{"formula": "Ir(cyclo-CCHCHCHCH)(CH2CHCHCH2)(ads) on Ir(100)", "xc": "optB88-vdW//rev-vdW-DF2", "remark": "the same calculation in rev-vdW-DF2 missed its lab check; an adsorbate's ring lies on the surface, and has nearly left its metal", "formation energy (against Ir(s), CH4(g) and H2(g)) [eV]": 6.45}
{"formula": "CH3CH(CH3)N on η2-CuAl(001), Al/Cu termination, axes chosen so that b < c < a", "xc": "optB88-vdW//rev-vdW-DF2", "remark": "the same calculation in rev-vdW-DF2 missed its lab check", "formation energy (against CH4(g), NH3(g) and H2(g)) [eV]": 1.42}
{"formula": "SiH3SiH2SiH2 on Si-terminated Mo3Si(110) with a preadsorbed N(CH3)2 density of 3.7 × 10¹⁴ cm⁻²", "case": "lateral cell area: 1.35 nm²", "xc": "r2SCAN+rVV10//rev-vdW-DF2", "remark": "the same calculation in rev-vdW-DF2 missed its lab check on clean surfaces; the layer rearranges into a higher form than its reference, and a lower one may exist; the search may have missed a lower arrangement of the layer", "formation energy (against SiH4(g) and H2(g)) [eV]": -1.76}
{"formula": "V_O near the a-SiO2/β-Ga2O3(-201) interface", "case": "3.0 Å into the amorphous SiO2 from interface 1, at a site bonded to 2 Si, Fermi level at the VBM of β-Ga2O3, against O2 molecules", "xc": "HSE06 hybrid DFT", "remark": "one site in one model; not checked against measurements", "formation energy (charge +1) [eV]": 3.83, "formation energy (charge 0) [eV]": 5.36}
{"formula": "SiH3 adsorbed on Ru(10-15) already carrying 8.9 O adatoms per square nanometre", "case": "lateral cell area: 1.35 nm²", "xc": "RPBE//rev-vdW-DF2", "remark": "the same calculation in rev-vdW-DF2 missed its lab check on clean surfaces; the layer rearranges into a higher form than its reference, and a lower one may exist; the search may have missed a lower arrangement of the layer", "formation energy (against SiH4(g) and H2(g)) [eV]": -0.93}
{"formula": "substitutional F on the O site in amorphous Ga-Zn-O (Ga:Zn = 5:1)", "case": "in place of an O atom that was bonded to Ga at 1.84 and 1.86 Å and Zn at 2.03 Å, Fermi level at the bottom of the conduction band, with 1/2 F2 and 1/2 O2 as references", "xc": "HISS", "remark": "a learned potential made the glass; not checked against measurements; one site in one model; it settled at another place or with other bonds", "formation energy (charge +1) [eV]": 0.57}
{"formula": "NH2NH adsorbed on Rh(111) precovered with 1.9 (MeCp) per nm²", "case": "1.57 nm² cell", "xc": "r2SCAN+rVV10//rev-vdW-DF2", "remark": "the same calculation in rev-vdW-DF2 missed its lab check on clean surfaces; the slab's lower magnetic state isn't used", "formation energy (against NH3(g) and H2(g)) [eV]": 0.82}
{"formula": "Hf(CH3)(NH2)Cp2 adsorbed on Hf/N-terminated HfN(100)", "xc": "rev-vdW-DF2", "remark": "this method missed its lab check", "formation energy (against Hf(s), CH4(g), NH3(g) and H2(g)) [eV]": 7.58}
{"formula": "interstitial N2 molecule in a-InGaZnO of composition In:Ga:Zn = 5:1:6", "case": "adjacent to a void, where the 0 charge state is an intact N2 molecule with one N coordinated to no cation and the other to Zn at 2.44 Å, E_F at the conduction band edge, with respect to gaseous N2", "xc": "HSE06 hybrid DFT", "remark": "a learned potential made the glass; not checked against measurements; without dispersion; one site in one model; includes a lasting rearrangement of the glass", "formation energy (charge 0) [eV]": 1.46}
{"formula": "AlH3Cl adsorbed on θ-CuAl2(101) (Al/Cu-terminated)", "xc": "optB88-vdW//rev-vdW-DF2", "remark": "the same calculation in rev-vdW-DF2 missed its lab check; some starts fell apart, so it may be short-lived", "formation energy (against Al(s), HCl(g) and H2(g)) [eV]": -1.76}
{"formula": "interstitial O near the interface of SiO2 on Si0.75Ge0.25(110) strained to Si", "case": "9.2 Å into the Si0.75Ge0.25 from interface 2, bonded to 2 Si at charge 0, Fermi level at the VBM of Si0.75Ge0.25, against O2 molecules", "xc": "HSE06 hybrid DFT", "remark": "one site in one model; not checked against measurements", "formation energy (charge 0) [eV]": -2.67}
{"formula": "Al on Si's site near the interface of pseudomorphic Si0.75Ge0.25 on Si(001)", "case": "2.0 Å into the Si from interface 1, at a site bonded to 4 Si, Fermi level at the VBM of Si0.75Ge0.25, against fcc Al and Si", "xc": "r2SCAN meta-GGA", "remark": "one site in one model; not checked against measurements", "formation energy (charge -1) [eV]": 0.85}
{"formula": "SiH3SiH2 on Si-terminated TaSi2(10-12) with a preadsorbed N(CH3)2 density of 3.9 × 10¹⁴ cm⁻²", "case": "lateral cell area: 1.53 nm²", "xc": "optB88-vdW//rev-vdW-DF2", "remark": "the same calculation in rev-vdW-DF2 missed its lab check on clean surfaces; the surface itself rearranges; an adsorbed state may be short-lived", "formation energy (against SiH4(g) and H2(g)) [eV]": -0.76, "change in adsorption energy from the clean surface (positive if weaker) [eV]": 0.24}
{"formula": "interstitial carbon close to the interface of nitridated SiO2 on the polar faces of 4H-SiC", "case": "5.6 Å into the amorphous SiO2 from interface 2, the C face, (000-1), of 4H-SiC against nitrided SiO2, bonded to 2 O + 1 Si at charge +2, bonded to 1 O + 2 Si at charge -2, Fermi level at the VBM of 4H-SiC, against graphite", "xc": "HSE06 hybrid DFT", "remark": "one site in one model; not checked against measurements", "formation energy (charge +1) [eV]": 3.56}
{"formula": "SiHI2 adsorbed on Si-terminated MnP-type RhSi(011) (axes b < a < c) precovered with 4.4 CH2CHCH2 per nm²", "case": "1.58 nm² cell", "xc": "optB88-vdW//rev-vdW-DF2", "remark": "the same calculation in rev-vdW-DF2 missed its lab check on clean surfaces; the layer rearranges into a higher form than its reference, and a lower one may exist", "formation energy (against HI(g), SiH4(g) and H2(g)) [eV]": -2.17}
{"formula": "ZrI adsorbed on Al-terminated D023-ZrAl3(110)", "xc": "rev-vdW-DF2", "remark": "this method missed its lab check", "formation energy (against Zr(s), HI(g) and H2(g)) [eV]": -2.05}
{"formula": "V_Ga near the SiO2/Al0.25Ga0.75N interface on the polar faces of Al0.25Ga0.75N", "case": "1.2 Å into the Al0.25Ga0.75N from interface 2, the N face, (000-1), of Al0.25Ga0.75N against SiO2, at a site bonded to 4 N, Fermi level at the VBM of Al0.25Ga0.75N, against α-Ga", "xc": "HSE06 hybrid DFT", "remark": "one site in one model; includes a wider rearrangement of the stack; not converged with the cell's size; a hybrid's energy for a metal is a doubtful reference; not checked against measurements", "formation energy (charge +2) [eV]": 2.10, "formation energy (charge +1) [eV]": 3.97, "formation energy (charge 0) [eV]": 5.99}
{"formula": "SiF2CH3* on TiSi2(131) (C54 phase, Si/Ti termination, cell with a < b < c)", "xc": "RPBE//rev-vdW-DF2", "remark": "the same calculation in rev-vdW-DF2 missed its lab check", "formation energy (against CH4(g), SiH4(g), HF(g) and H2(g)) [eV]": -2.56}
{"formula": "Ni(CH2CHCH2)(CH2CHCH) adspecies on the Al termination of NiAl(100)", "xc": "RPBE//rev-vdW-DF2", "remark": "the same calculation in rev-vdW-DF2 missed its lab check", "formation energy (against Ni(s), CH4(g) and H2(g)) [eV]": 5.33}
{"formula": "oxygen vacancy (V_O) close to the interface between amorphous HfO2 and amorphous In2O3", "case": "3.7 Å into a-In2O3 from interface 1, 3 In neighbors, E_F = E_VBM(a-In2O3), O2 molecule reference", "xc": "r2SCAN meta-GGA", "remark": "one site in one model; not checked against measurements", "formation energy (charge +1) [eV]": 2.33, "formation energy (charge 0) [eV]": 3.25}
{"formula": "N on O's site in amorphous In-Zn oxide (In:Zn = 1:2)", "case": "at an O site originally bonded to Zn at 1.94 Å, In at 2.17 Å, In at 2.17 Å, Zn at 2.32 Å, Fermi level at the conduction band minimum, against ½N2 and ½O2", "xc": "HSE06 (relaxed in HSE06)", "remark": "a learned potential made the glass; not checked against measurements, and a related check on crystals missed; one site in one model", "formation energy (charge 0) [eV]": 4.67}
{"formula": "hydrogen interstitial close to the amorphous La2O3/amorphous SiO2 interface", "case": "1.6 Å inside amorphous La2O3 from interface 2, 1×La + 1×O bonding in charge state +1, 4×La in charge state -1, Fermi level at VBM(a-La2O3), μ referenced to gas-phase H2", "xc": "HSE06 hybrid DFT", "remark": "one site in one model; the H stays a proton, with its electrons on the stack's own atoms; not checked against measurements", "formation energy (charge 0) [eV]": 0.79}
{"formula": "interstitial H near the HfO2/In-terminated InP(001) interface", "case": "4.3 Å into the amorphous HfO2 from interface 1, the upper cation-terminated (001) face of InP against HfO2, bonded to 1 O at charge +1, bonded to 3 Hf at charge -1, Fermi level at the VBM of InP, against H2 molecules", "xc": "r2SCAN meta-GGA", "remark": "one site in one model; includes a wider rearrangement of the stack; not checked against measurements", "formation energy (charge +1) [eV]": -1.31}
{"formula": "S substituting for O near the interface of amorphous HfO2 on single-layer MoS2", "case": "0.9 Å into the amorphous HfO2 from interface 2, at a site bonded to 3 Hf, Fermi level at the VBM of monolayer MoS2, against orthorhombic S8 and O2 molecules", "xc": "HSE06+D3(BJ)", "remark": "one site in one model; includes a wider rearrangement of the stack; not checked against measurements", "formation energy (charge +1) [eV]": 1.35}
{"formula": "NH2 adsorbed on Si-terminated Mo5Si3(110)", "xc": "optB88-vdW//rev-vdW-DF2", "remark": "the same calculation in rev-vdW-DF2 missed its lab check", "formation energy (against NH3(g) and H2(g)) [eV]": -1.27}
{"formula": "SiH2Cl adsorbed on Si-terminated tetragonal MoSi2(112) precovered with 8.1 Cl per nm²", "case": "1.24 nm² cell", "xc": "optB88-vdW//rev-vdW-DF2", "remark": "the same calculation in rev-vdW-DF2 missed its lab check on clean surfaces; the surface itself rearranges; the layer rearranges into a higher form than its reference, and a lower one may exist; the layer has a lower arrangement that the search missed; may include a further rebuilding of the surface", "formation energy (against SiH4(g), HCl(g) and H2(g)) [eV]": -0.50}
{"formula": "Hf-site Ga near the a-HfO2/a-In3GaZn2O8 interface", "case": "0.1 Å into the amorphous In3GaZn2O8 from interface 1, at a site bonded to 6 O, Fermi level at the VBM of amorphous In3GaZn2O8, against α-Ga and hcp Hf", "xc": "HSE06 hybrid DFT", "remark": "one site in one model; a hybrid's energy for a metal is a doubtful reference; not checked against measurements", "formation energy (charge +1) [eV]": 5.24, "formation energy (charge 0) [eV]": 6.91, "formation energy (charge -1) [eV]": 7.84}
{"formula": "Ge vacancy near the SiO2/Si0.5Ge0.5(001) interface (Si0.5Ge0.5 strained to Si)", "case": "6.2 Å into the Si0.5Ge0.5 from interface 2, site bonded to 2 Ge + 2 Si, E_F at the Si0.5Ge0.5 VBM, vs. Ge", "xc": "HISS", "remark": "one site in one model; not checked against measurements", "formation energy (charge 0) [eV]": 3.96}
{"formula": "Hf-site Zn near the a-HfO2/a-InGa3Zn2O8 interface", "case": "5.6 Å from interface 2 into the amorphous HfO2 layer, 7 O neighbours, Fermi level at the valence-band maximum of amorphous InGa3Zn2O8, elemental references hcp Zn and hcp Hf", "xc": "r2SCAN meta-GGA", "remark": "one site in one model; includes a wider rearrangement of the stack; not checked against measurements", "formation energy (charge -2) [eV]": 10.04}
{"formula": "In vacancy near the pseudomorphic In0.5Ga0.5As/InP(001) interface", "case": "3.7 Å into the InP from interface 1, at a site bonded to 4 P, Fermi level at the VBM of In0.5Ga0.5As, against tetragonal In", "xc": "HSE06 hybrid DFT", "remark": "one site in one model; the defect moves or rebonds away from this site; not converged with the cell's size; a hybrid's energy for a metal is a doubtful reference; not checked against measurements", "formation energy (charge -1) [eV]": 4.49}
{"formula": "gallium on the silicon site near the interface of Si3N4 on polar-face GaN", "case": "5.6 Å into the amorphous Si3N4 from interface 1, the Ga face, (0001), of GaN against Si3N4, at a site bonded to 4 N, Fermi level at the VBM of GaN, against α-Ga and Si", "xc": "r2SCAN meta-GGA", "remark": "one site in one model; includes a wider rearrangement of the stack; its depth differs with its charge; not checked against measurements", "formation energy (charge +1) [eV]": 0.97}
{"formula": "atomic H on RuAl(100), Al termination, precovered by 20.5 H per nm²", "case": "lateral cell area: 1.07 nm²", "xc": "RPBE//rev-vdW-DF2", "remark": "the same calculation in rev-vdW-DF2 missed its lab check on clean surfaces", "formation energy (against H2(g)) [eV]": 0.03, "change in adsorption energy from the clean surface (positive if weaker) [eV]": 0.20}